Simulation summary

one added water molecule (whole or as two hydroxyls) in amorphous In2O3, at a site beside a void where it rests at charge 0 as two hydroxyls, with O bonded to In at 2.20 Å, In at 2.23 Å, and O bonded to In at 2.20 Å, In at 2.35 Å, In at 2.42 Å, Fermi level at the conduction band minimum, against water vapour; r2SCAN (remark: a learned potential made the glass; not checked against measurements, and a related check on crystals missed; without dispersion; one site in one model); formation energy of the defect in the 0 charge state -1.63 eV
Si-terminated MoSi2(10-11) slab (hexagonal bulk structure) with PF adsorbed; r²SCAN+rVV10//rev-vdW-DF2 (remark: the same calculation in rev-vdW-DF2 missed its lab check); formation energy taking HF(g), PH3(g) and H2(g) as reference states -1.20 eV
AlH2 adsorbate on γ-phase TiAl(110) with Al termination; RPBE//rev-vdW-DF2 (remark: the same calculation in rev-vdW-DF2 missed its lab check; some starts fell apart, so it may be short-lived); formation energy referenced to solid aluminum and H2 gas -0.31 eV
Ti(N(CH3)2)2(NH3)Cp adsorbed on N/Ti-terminated TiN(100); r²SCAN+rVV10//rev-vdW-DF2 (remark: the same calculation in rev-vdW-DF2 missed its lab check); E_f (vs. Ti(s), CH4(g), NH3(g), H2(g)) 6.61 eV
interstitial N2 molecule in amorphous In-Ga-Zn oxide (In:Ga:Zn = 3:2:1), site beside a cavity, molecular N2 when q = 0, no metal–N bond at either end, n-type limit with EF at the CBM, vs. N2 gas; DD-PBE0 (remark: a learned potential made the glass; not checked against measurements; without dispersion; one site in one model); formation energy of the defect in the 0 charge state 2.08 eV
O-site Cl dopant in amorphous InGaZnO (In/Ga/Zn = 2/1/2), O site originally coordinated by Zn (1.98 Å) and two In (2.08, 2.09 Å), EF at the CBM, referenced to ½Cl2 and ½O2; r2SCAN (remark: a learned potential made the glass; not checked against measurements; one site in one model); formation energy of the defect in the +1 charge state 0.95 eV
V_O near the HfO2/Si(001) interface, 4.2 Å into the amorphous HfO2 from interface 2, the lower (001) face of Si against HfO2, at a site bonded to 3 Hf, Fermi level at the VBM of Si, against O2 molecules; HSE06 (remark: one site in one model; the defect moves or rebonds away from this site; not converged with the cell's size; a lower structure may be missing; not checked against measurements); formation energy, charge state +2 3.43 eV
a Ga vacancy near the interface of Al2O3 on GaN(0001), 1.6 Å into the GaN from interface 2, the N face, (000-1), of GaN against Al2O3, at a site bonded to 4 N, Fermi level at the VBM of GaN, against α-Ga; r2SCAN (remark: one site in one model; the defect moves or rebonds away from this site; not checked against measurements); formation energy, charge state +3 5.27 eV; formation energy, charge state +2 5.72 eV; formation energy, charge state +1 6.79 eV
interstitial F in amorphous InGaZnO4 (cooled at 270 K/ps), at a site where it rests at charge -1 as a fluoride ion, with F bonded to In at 2.15 Å, In at 2.16 Å, In at 2.55 Å, Fermi level at the conduction band minimum, against ½F2; HSE06 (remark: a learned potential made the glass; not checked against measurements; one site in one model); formation energy of the defect in the -1 charge state -3.53 eV
Al(N(CH3)2)Cp adsorbed on Al/Rh-terminated RhAl(110); r²SCAN+rVV10//rev-vdW-DF2 (remark: the same calculation in rev-vdW-DF2 missed its lab check); E_f (vs. Al(s), CH4(g), NH3(g), H2(g)) 5.82 eV
SiClCH3 on Cu(111); optB88-vdW//rev-vdW-DF2 (remark: the same calculation in rev-vdW-DF2 missed its lab check); energy of formation from CH4(g), SiH4(g), HCl(g) and H2(g) -1.03 eV
O-site Cl dopant in amorphous InGaZnO (In/Ga/Zn = 1/2/1), ½Cl2 and ½O2 reservoirs, electron chemical potential at the CBM, O site with Ga/Zn/In bonds of 1.85/1.94/2.27 Å in the defect-free cell; HSE06 (remark: a learned potential made the glass; not checked against measurements; one site in one model); formation energy of the defect in the +1 charge state 1.24 eV; formation energy of the defect in the -1 charge state 2.62 eV
W(CH3C(CH2)(CH3)N)((CH3)3CN) adsorbed on Si-terminated tetragonal WSi2(112); optB88-vdW//rev-vdW-DF2 (remark: the same calculation in rev-vdW-DF2 missed its lab check); E_f (vs. W(s), CH4(g), NH3(g), H2(g)) 3.66 eV
Ir(CH2CHCH2)(CO)2 on Ir(211); optB88-vdW//rev-vdW-DF2 (remark: the same calculation in rev-vdW-DF2 missed its lab check); E_f (vs. Ir(s), CH4(g), H2O(g), H2(g)) 2.88 eV
OH on the (211) surface of rhodium precovered with 7.5 oxygen atoms per nm², slab cell with a surface area of 1.07 nm²; RPBE//rev-vdW-DF2 (remark: the same calculation in rev-vdW-DF2 missed its lab check on clean surfaces); formation energy relative to H2O(g) and H2(g) 0.36 eV; coverage-induced change in adsorption energy from the clean surface (positive if weaker) 0.56 eV
O-site N dopant in a-Ga2O3, O site, d(Ga–O) = 1.83, 1.93, 1.95 Å in the defect-free cell, EF = E_CBM, chemical potentials from ½N2 and ½O2; DD-PBE0 (remark: a learned potential made the glass; not checked against measurements, and a related check on crystals missed; one site in one model); formation energy of the defect in the +1 charge state 6.72 eV; formation energy of the defect in the -1 charge state 2.38 eV
self-trapped holes (a peroxide at charge +2) in amorphous In-Ga-Zn oxide (In:Ga:Zn = 1:1:2), on atoms within a few Å of an O site at the top of the valence band, originally bonded to Zn at 1.83 Å, Zn at 1.91 Å, Zn at 1.92 Å, Fermi level at the conduction band minimum, against the perfect film; HISS (remark: a learned potential made the glass; not checked against measurements, and a related check on crystals missed; a single hole may be bound too weakly; one site in one model); formation energy of the defect in the +1 charge state 2.31 eV
H adatom on Mo(321) precovered with 9.0 Cl atoms per nm², slab cell with a surface area of 1.11 nm²; rev-vdW-DF2 (remark: this method missed its lab check on clean surfaces); E_f [reference species: H2(g)] -0.44 eV; coverage-induced change in adsorption energy from the clean surface (positive if weaker) 0.33 eV
fluorine interstitial defect in amorphous In-Ga-Zn oxide of metal composition In:Ga:Zn = 2:1:1, fluoride site at q = -1, F–Zn bond lengths 1.96 and 2.03 Å, Fermi level at the CBM, referenced to ½F2; r2SCAN (remark: a learned potential made the glass; not checked against measurements; one site in one model); formation energy of the defect in the -1 charge state -3.01 eV
CH2NCH2 surface species on a NiSi2(111) slab with silicon termination; RPBE//rev-vdW-DF2 (remark: the same calculation in rev-vdW-DF2 missed its lab check); formation energy taking CH4(g), NH3(g) and H2(g) as reference states 3.37 eV
SiHF/NiSi(010) (Ni/Si-terminated, axis convention b < a < c); r²SCAN+rVV10//rev-vdW-DF2 (remark: the same calculation in rev-vdW-DF2 missed its lab check); formation energy taking HF(g), SiH4(g) and H2(g) as reference states -2.54 eV
an O vacancy near the interface of SiO2 on Si3N4, 0.2 Å into the amorphous SiO2 from interface 2, at a site bonded to 2 Si, Fermi level at the VBM of amorphous Si3N4, against O2 molecules; HISS (remark: one site in one model; the defect moves or rebonds away from this site; not checked against measurements); formation energy, charge state +2 3.55 eV; formation energy, charge state +1 4.44 eV
Ta(N(CH3)2)2(NH) adsorbed on N-terminated ε-TaN(10-11); RPBE//rev-vdW-DF2 (remark: the same calculation in rev-vdW-DF2 missed its lab check); E_f (vs. Ta(s), CH4(g), NH3(g), H2(g)) 1.71 eV
CH2CHCCH2O on Ru(10-15); r²SCAN+rVV10//rev-vdW-DF2 (remark: the same calculation in rev-vdW-DF2 missed its lab check); formation energy taking CH4(g), H2O(g) and H2(g) as reference states 2.87 eV
Mo((CH3)3CN)2(NH2) adsorbed on Mo/N-terminated β-Mo2N(001); RPBE//rev-vdW-DF2 (remark: the same calculation in rev-vdW-DF2 missed its lab check; the program warned about an electronic state); E_f (vs. Mo(s), CH4(g), NH3(g), H2(g)) 6.74 eV
Ni(CH2CHCH2) on Al/Ni-terminated NiAl(110) in the presence of preadsorbed Al(CH3) (6.4 × 10¹⁴ cm⁻²), slab cell with a surface area of 0.94 nm²; RPBE//rev-vdW-DF2 (remark: the same calculation in rev-vdW-DF2 missed its lab check on clean surfaces; the layer rearranges into a higher form than its reference, and a lower one may exist); reaction energy of formation from solid nickel, gaseous CH4 and gaseous H2 4.94 eV; coverage-induced change in adsorption energy from the clean surface (positive if weaker) 1.23 eV
CCCCC adsorbed on Si-terminated C54-TiSi2(111); RPBE//rev-vdW-DF2 (remark: the same calculation in rev-vdW-DF2 missed its lab check); formation energy relative to CH4(g) and H2(g) 9.69 eV
WHCl5 adsorbed on W(110); RPBE//rev-vdW-DF2 (remark: the same calculation in rev-vdW-DF2 missed its lab check; a pose with a barely broken bond is lower; some starts fell apart, so it may be short-lived); reaction energy of formation from solid tungsten, gaseous HCl and gaseous H2 -3.46 eV
an O vacancy near the interface of SiO2 on 4H-SiC(11-20), 0.6 Å into the amorphous SiO2 from interface 2, at a site bonded to 1 C + 1 Si, Fermi level at the VBM of 4H-SiC, against O2 molecules; HISS (remark: one site in one model; not checked against measurements); formation energy, charge state +2 2.16 eV; formation energy, charge state +1 1.81 eV; formation energy, charge state 0 3.40 eV
amorphous indium gallium oxide (In:Ga = 1:1 in atomic ratio) with interstitial hydrogen, mean over 7 sites with 2 In around the site, Fermi level at the conduction band minimum, against ½H2; HSE06 (remark: a learned potential made the glass; not checked against measurements); q = -1 formation energy (hydride-only data for q = -1) 1.03 eV
TiCp adsorbed on Al-terminated Al3Ti(110); RPBE//rev-vdW-DF2 (remark: the same calculation in rev-vdW-DF2 missed its lab check); reaction energy of formation from solid titanium, gaseous CH4 and gaseous H2 4.99 eV
O-site F dopant in amorphous InGaZnO (In/Ga/Zn = 2/3/1), O site originally coordinated by Ga (1.83 Å) and two In (2.01, 2.33 Å), EF at the CBM, referenced to ½F2 and ½O2; DD-PBE0 (remark: a learned potential made the glass; not checked against measurements; one site in one model); formation energy of the defect in the +1 charge state -0.20 eV